Calculated properties

Pd₉CuAl₂ (P4/mmm) | r²SCAN | CIELAB lightness 84 | a* coordinate in CIELAB color space -1 | CIE 1976 b* coordinate 5 | chroma in the CIE L*a*b* colour space 6
ScMgZnGa (F4̄3m) | r²SCAN (remark: metallic, and in good metals electrons carry most of the heat) | Pugh ratio (K/G) 1.55 | longitudinal wave speed cL 5.32 km/s | transverse acoustic velocity 3.13 km/s | mean sound speed 3.47 km/s | characteristic Debye temperature Θ 396 K | minimum lattice thermal conductivity κ_min 0.94 W/(m K)
BaGeP₂ (C2/c) | HSE | computed E_gap 1.4 eV
ScRh6Si4 (P-6m2) | r²SCAN | density of states at the Fermi energy 0.33 per eV per atom
CaLa₂Ga₂ (P4/mbm) | r²SCAN | La NQCC (absolute value) 72.7 MHz | position of the highest-frequency peak in the lanthanum NQR spectrum 15.4 MHz | principal component of the electric field gradient at the gallium site -1.21 ×10²¹ V/m² | asymmetry parameter η of the Ga EFG tensor 0.02 | Ga NQCC (absolute value) 5.02 MHz | position of the highest-frequency peak in the gallium NQR spectrum 2.51 MHz
Hf2Ti3C4 (C2/m) | r²SCAN (remark: metallic, and in good metals electrons carry most of the heat) | Pugh ratio (K/G) 1.33 | longitudinal wave speed cL 7.01 km/s | transverse acoustic velocity 4.30 km/s | mean sound speed 4.75 km/s | characteristic Debye temperature Θ 613 K | minimum lattice thermal conductivity κ_min 1.6 W/(m K)
RbCrUO₆ (P2₁/c) | HSE | maximum absolute site-projected moment within Cr spheres 0.81 μ_B | maximum absolute site-projected moment within O spheres 0.12 μ_B
LaRh2SnGe (P4/nmm) | r²SCAN | per-atom electron population of the occupied Ge(4p) states 2.7 | centre of gravity of the occupied Ge 4p states with respect to the Fermi energy -3.46 eV
Sc3MgZn (Cmcm) | r²SCAN | heat of formation -0.1 eV/atom
CaNi₂Si (P6₃/mmc) | r²SCAN | mean Bader charge on calcium atoms 1.40 e | mean Bader charge on nickel atoms -0.64 e | mean Bader charge on silicon atoms -0.11 e
PbMo₂O₅(SeO₃)₂ (P1̄) | r²SCAN+rVV10 | NN Se–O separation 1.66 Å | NN Mo–O separation 1.71 Å | NN Pb–O separation 2.56 Å
CsSrBiBr₆ (P312) | HSE | computed Eg (direct) 4.37 eV | bandgap calculated with spin–orbit coupling (SOC) 3.24 eV | computed smallest direct gap including spin–orbit coupling (SOC) 3.27 eV
BaIrSn₅ (P4/mmm) | r²SCAN | reflectivity (450 nm) 58 % | reflectivity (550 nm) 58 % | reflectivity (633 nm) 57 % | reflectivity (650 nm) 57 %
Ba2IrPtAl4 (Amm2) | r²SCAN | CIELAB lightness 73 | a* coordinate in CIELAB color space 2 | CIE 1976 b* coordinate 12 | chroma in the CIE L*a*b* colour space 12
K₃Zn₂F₈ (R3̄m) | r²SCAN | total magnetic moment per atom 0.1 μ_B/atom
KCdInBr₆ (P3̄1c) | r²SCAN+rVV10 | per-atom electron population of the occupied K(3p) states 6.0 | occupied K 3p band centre relative to the VBM -11.71 eV | per-atom electron population of the occupied Cd(4d) states 10 | occupied Cd 4d band centre relative to the VBM -6.81 eV | per-atom electron population of the occupied In(5s) states 0.9 | occupied In 5s band centre relative to the VBM -5.44 eV
Ca₂Mg(BO₃)₂ (R3̄m) | r²SCAN | VB1–VB2 splitting 0.24 eV
LiCuSbO4 (Imma) | r²SCAN+U | per-atom electron population of the occupied Cu(3d) states 9.2 | occupied Cu 3d band centre relative to the VBM -3.33 eV | per-atom electron population of the occupied Sb(5s) states 0.7 | occupied Sb 5s band centre relative to the VBM -8.53 eV | per-atom electron population of the occupied Sb(5p) states 1.1 | occupied Sb 5p band centre relative to the VBM -5.30 eV
Na₂Si₃O₇·H₂O (P2₁/c) | r²SCAN | average atomic basin volume of sodium from Bader analysis 9.1 Å^3 | average atomic basin volume of hydrogen from Bader analysis 2.3 Å^3 | average atomic basin volume of silicon from Bader analysis 2.8 Å^3 | average atomic basin volume of oxygen from Bader analysis 18.8 Å^3
Mn₆O₅F₇ (P1) | r²SCAN+U | effective mass of electrons in the [11̄0] direction 1.4 mₑ | me* at 10° from [110] 18 mₑ
Au8In3Sn (Cm) | r²SCAN | shear elastic modulus 11.8 GPa | Young's modulus (Y) 33.8 GPa | Poisson's ratio ν 0.43 | crystal density 13.1 g/cm^3 | modulus of hydrostatic compression 79.8 GPa | A^U 3.4
Ca₂SnS (R3̄m) | r²SCAN+rVV10 | bulk elastic modulus 48 GPa
YTaON2 (Pnma) | r²SCAN shifted to the HSE06 gap | index of refraction for a-polarized light (589 nm) 3.82 | index of refraction for b-polarized light (589 nm) 2.61 | c-axis refractive index at 589 nm 3.34
Sr2AlIrO6 (Fm-3m) | r²SCAN | bulk elastic modulus 189 GPa